Simulation summary

r2SCAN gives N/CoSi2(110) (fluorite structure, 1 adatom/cell) (120 Å² surface cell) (remark: the bare face reconstructs in this cell) an avg. Co-N bond length, deposit–substrate of 2.16 angstrom and an avg. Si-N bond length, deposit–substrate of 1.66 angstrom.
r2SCAN predicts that Si-terminated fluorite CoSi2(111) under a thin melt-quenched TaN layer (layer of 44 atoms per nm², mean of 2 samples, cut with its top layer 0.77 Å above the next (Co) layer, 147 Å² surface cell) (remark: a learned potential made the layer) has an avg. Co-N bond length, deposit–substrate of 2.08 angstrom, an avg. Co-Ta bond length, deposit–substrate of 2.85 angstrom, an avg. Si-N bond length, deposit–substrate of 1.81 angstrom and an avg. Si-Ta bond length, deposit–substrate of 2.76 angstrom.